Calculated properties

## CaAl12O19 in P63mc
DFT-HSE06 results
calculated minimum direct band gap: 6.39 eV
calculated band gap with SOC: 6.39 eV